First-principles data

* amorphous Zn0.7La0.3O0.84N0.21 on 4H-SiC: r²SCAN (remark: a learned potential made the glass) gate insulator density ρ_ins 5.596 g cm⁻³, high-frequency dielectric constant of the insulator 4.440